Simulation summary

* a C dangling bond (backed by three Si) near the interface of SiO2 on 4H-SiC(11-20), 0.8 Å into the 4H-SiC from interface 1, total charge 0, reaction: C• + H2 → C-H + H: HSE06 (remark: one path at one site in one model; this method missed its lab check) forward activation energy 0.33 eV, energy of the transition state relative to the final state 0.47 eV, total-energy change from initial to final state -0.14 eV
* Si dangling bond with two N and one O back bonds near the Si(001)/Si2N2O interface, 3.4 Å into the amorphous Si2N2O from interface 2, total charge 0, reaction: Si-H + HF → Si-F + H2: HSE06 (remark: one path at one site in one model; the reactants have a lower arrangement; not checked against measurements) forward activation energy 1.52 eV, total-energy change from initial to final state -0.72 eV
* a Si dangling bond (backed by two Si and one O) near the interface of Al2O3 on Si(001), 0.6 Å into the Si from interface 1, the upper (001) face of Si against Al2O3, total charge 0, reaction: Si• + H2 → Si-H + H: LC-ωPBE (remark: one path at one site in one model; the released atom ends up bonded, not free; may include a change elsewhere in the stack; the same calculation in HSE06 missed its lab check) forward activation energy 0.86 eV
* regular silicon-silicon bond near the interface of SiO2 with (001) silicon (structural model 2), 1.9 Å into the Si from interface 1, total charge 0, reaction: Si-Si + H2 → Si-H + H-Si: HSE06 (remark: one path at one site in one model; not checked against measurements) forward activation energy 1.88 eV, energy of the transition state relative to the final state 2.01 eV, total-energy change from initial to final state -0.13 eV
* regular O atom near the interface between a-Al2O3 and the bixbyite-structure In2O3(001) beneath it, 1.2 Å into the amorphous Al2O3 from interface 1, total charge +1, reaction: O-H → H on another O, sought towards the channel's middle: HISS (remark: one path at one site in one model; not checked against measurements) forward activation energy 1.30 eV
* an O vacancy near the interface of amorphous SiO2 on amorphous InGaZnO4, 3.1 Å into the amorphous InGaZnO4 from interface 2, total charge 0, reaction: the O vacancy + H2 → 2 H on its cations: r2SCAN (remark: one path at one site in one model; an end point may not be fully relaxed; more than one step, with one saddle converged; the path dips below its start; the reactants have a lower arrangement; not checked against measurements) forward activation energy 0.13 eV
* regular network O atom close to the interface of amorphous Al2O3 on amorphous InGaZn4O7, 0.4 Å into the amorphous Al2O3 from interface 2, total charge +1, reaction: O-H → H on another O, sought towards the channel's middle: r2SCAN (remark: one path at one site in one model; not checked against measurements) forward activation energy 0.35 eV, energy of the transition state relative to the final state 0.54 eV, total-energy change from initial to final state -0.19 eV
* an O vacancy near the interface of HfO2/SiO2 on Si(001), 0.3 Å into the Si from interface 1, the upper (001) face of Si against SiO2, total charge 0, reaction: Si-Si + H2 → Si-H + H-Si: r2SCAN+rVV10 (remark: one path at one site in one model; not checked against measurements) forward activation energy 2.36 eV, energy of the transition state relative to the final state 1.46 eV, total-energy change from initial to final state 0.90 eV
* threefold-coordinated Ga atom with one dangling bond and three N neighbours, near the interface between SiO2 and the polar faces of GaN, 0.7 Å into the GaN from interface 1, the Ga face, (0001), of GaN against SiO2, total charge 0, reaction: Ga-H + H′2 → Ga-H′ + HH′: RPBE (remark: one path at one site in one model; an end point may not be fully relaxed; more than one step, with one saddle converged; not checked against measurements) forward activation energy 0.65 eV
* O vacancy near the interface of orthorhombic Hf0.5Zr0.5O2(100) on amorphous Al2O3, 0.0 Å into the amorphous Al2O3 from interface 1, total charge 0, reaction: among the atoms of the O vacancy + H2, a step that breaks Al-H and Al-H and forms Zr-H and Hf-H: HSE06 (remark: one path at one site in one model; a more direct path may be much lower; a higher saddle may be missing; more than one step, with one saddle converged; not checked against measurements) forward activation energy 1.08 eV
* regular network Hf-O bond near the interface of a-In2O3 with an a-HfO2 overlayer, 2.0 Å into the amorphous HfO2 from interface 1, total charge 0, reaction: Hf-O + H2O → Hf-OH + H-O: HISS (remark: one path at one site in one model; the bonds that change differ from those named; may include a change elsewhere in the stack; not checked against measurements) forward activation energy 1.53 eV, energy of the transition state relative to the final state 1.48 eV, total-energy change from initial to final state 0.05 eV
* Ge dangling bond back-bonded to two Ge and one O near the SiO2/Ge(001) interface, 0.6 Å into the Ge from interface 1, total charge 0, reaction: Ge• + H2 → Ge-H + H: r2SCAN+rVV10 (remark: one path at one site in one model; the released atom ends up bonded, not free; not checked against measurements) forward activation energy 0.83 eV
* regular Si-N bond near the interface of Si3N4 on the polar faces of GaN, 1.1 Å into the amorphous Si3N4 from interface 2, the N face, (000-1), of GaN against Si3N4, total charge 0, reaction: Si-N + H2O → Si-OH + H-N: r2SCAN+rVV10 (remark: one path at one site in one model; the bonds that change differ from those named; an end point may not be fully relaxed; may include a change elsewhere in the stack; more than one step, with one saddle converged; not checked against measurements) forward activation energy 1.66 eV
* an O vacancy near the interface of amorphous Al2O3 on amorphous In3GaZn2O8, 2.6 Å into the amorphous In3GaZn2O8 from interface 1, total charge 0, reaction: the O vacancy + H2 → 2 H on its cations: r2SCAN (remark: one path at one site in one model; the reactants have a lower arrangement; not checked against measurements) forward activation energy 0.15 eV, total-energy change from initial to final state -0.76 eV
* threefold-coordinated Ge with two Si and one Ge neighbours and an unpaired dangling bond, near SiO2 on relaxed Si0.75Ge0.25(001), 0.9 Å into the Si0.75Ge0.25 from interface 1, total charge 0, reaction: Ge• + H2 → Ge-H + H: r2SCAN+rVV10 (remark: one path at one site in one model; the released atom ends up bonded, not free; an end point may not be fully relaxed; the same calculation in HSE06 missed its lab check) forward activation energy 1.26 eV, energy of the transition state relative to the final state 0.51 eV, total-energy change from initial to final state 0.76 eV
* regular O atom near the interface of amorphous Al2O3 on ZnO(11-20), 0.5 Å into the amorphous Al2O3 from interface 1, total charge +1, reaction: O-H → H on another O, sought towards the channel's middle: r2SCAN (remark: one path at one site in one model; not checked against measurements) forward activation energy 0.42 eV, energy of the transition state relative to the final state 0.06 eV, total-energy change from initial to final state 0.36 eV
* regular network O atom close to the interface of amorphous HfO2 on amorphous InGaZnO4, 5.6 Å into the amorphous HfO2 from interface 2, total charge +1, reaction: among the atoms of O-H, a step that breaks O-H and forms Zn-O, Hf-O, Hf-H and O-H: r2SCAN (remark: one path at one site in one model; a more direct path may be much lower; not checked against measurements) forward activation energy 1.11 eV, energy of the transition state relative to the final state 1.53 eV
* O vacancy near the amorphous HfO2/amorphous In3GaZn2O8 interface, 1.2 Å into the amorphous HfO2 from interface 2, total charge +2, reaction: H in the O vacancy + H on a nearby anion → the vacancy + H2: HISS (remark: one path at one site in one model; an end point may not be fully relaxed; may include a change elsewhere in the stack; the reactants have a lower arrangement; not checked against measurements) forward activation energy 0.78 eV, total-energy change from initial to final state 0.51 eV
* an Al dangling bond (backed by three N) near the interface of Si3N4 on the polar faces of Al0.25Ga0.75N, 0.7 Å into the Al0.25Ga0.75N from interface 1, the metal face, (0001), of Al0.25Ga0.75N against Si3N4, total charge 0, reaction: among the atoms of Al-H + HF, a step that breaks Al-H and N-H and forms H-H: RPBE (remark: one path at one site in one model; a more direct path may be much lower; not checked against measurements) forward activation energy 0.26 eV, energy of the transition state relative to the final state 0.44 eV
* an O vacancy near the interface of amorphous Al2O3 on β-Ga2O3(-201), 3.3 Å into the β-Ga2O3 from interface 1, total charge +1, reaction: H in the O vacancy → the vacancy + H on a nearby anion: HSE06 (remark: one path at one site in one model; not checked against measurements) forward activation energy 2.42 eV
* a Ga dangling bond (backed by two As and one O) near the interface of Al2O3 on cation-terminated In0.5Ga0.5As(001), 0.5 Å into the In0.5Ga0.5As from interface 2, the lower cation-terminated (001) face of In0.5Ga0.5As against Al2O3, total charge 0, reaction: Ga-H + H′2 → Ga-H′ + HH′: HSE06 (remark: one path at one site in one model; the reactants have a lower arrangement; not checked against measurements) forward activation energy 0.24 eV, total-energy change from initial to final state -0.53 eV
* Si4O5N2/Si(001), Si dangling bond (backed by three Si, a centre of the Pb family) near the interface, 0.9 Å into the Si from interface 1, total charge 0, reaction: Si-H → bare Si + H on a nearby anion: HISS (remark: one path at one site in one model; the bonds that change differ from those named; the same calculation in HSE06 missed its lab check) forward activation energy 2.19 eV, energy of the transition state relative to the final state 1.05 eV, total-energy change from initial to final state 1.14 eV
* an O vacancy near the interface of orthorhombic Hf0.5Zr0.5O2(100) on amorphous SiO2, 0.6 Å into the amorphous SiO2 from interface 1, total charge 0, reaction: among the atoms of the O vacancy + H2, a step that breaks Zr-H, Hf-H and Si-H and forms Zr-H, Hf-H and Si-H: HSE06 (remark: one path at one site in one model; a more direct path may be much lower; not checked against measurements) forward activation energy 1.70 eV, energy of the transition state relative to the final state 1.70 eV
* an O dangling bond (backed by one Ge) near the interface of GeO2 on Ge(001), 5.0 Å into the amorphous GeO2 from interface 2, total charge 0, reaction: O-H → bare O + H on a nearby anion: RPBE (remark: one path at one site in one model; not checked against measurements) forward activation energy 1.74 eV, energy of the transition state relative to the final state 0.28 eV, total-energy change from initial to final state 1.46 eV